crystal & space group & case & theory & result \\
\hline
rocksalt CaS & Fm$\bar{3}$m & under uniaxial strain of +2% in the [001] direction & PBE & lowest ω$_{opt}$(Γ) (< 0 if imaginary) 182.3 1/cm; ⟨ε$_{∞}$⟩ 4.963; long-wavelength index of refraction (isotropic average) 2.228; refractive index difference n$_{e}$ − n$_{o}$ -0.011 \\
hexagonal CdS & - & uniaxial strain ∥ [11$\bar{2}$0]: -2.4%, transverse dimensions constant & PBEsol & lowest ω$_{opt}$(Γ) (< 0 if imaginary) 35.98 1/cm \\